Calculated properties

Within r2SCAN with HSE06's shift, amorphous Ge30S30Si17Te23 (remark: a learned potential made the glass) is found to have a refractive index at 1550 nm of 3.173.
Within r2SCAN with HSE06's shift, amorphous As18Ge21Se14Te47 (remark: a learned potential made the glass) is found to have a refractive index at 1550 nm of 3.840.
Within r2SCAN with HSE06's shift, amorphous Ge32S19Se25Te24 (remark: a learned potential made the glass) is found to have a refractive index at 1550 nm of 2.886.
Within r2SCAN with HSE06's shift, amorphous As24Ge27Se29Te20 (remark: a learned potential made the glass) is found to have a refractive index at 1550 nm of 3.455.